First-principles data

RPBE on r2SCAN+rVV10 geometries predicts that single Mo atom on unsupported graphene with a six-carbon hole (one ring) functionalized with F, one per rim atom on all 6 rim atoms (remark: not checked against measurements; a trap on the path costs more to leave; the highest hop lies on one face, not in the crossing) has an energy barrier for passing through the monolayer from the landing site of 0.91 eV.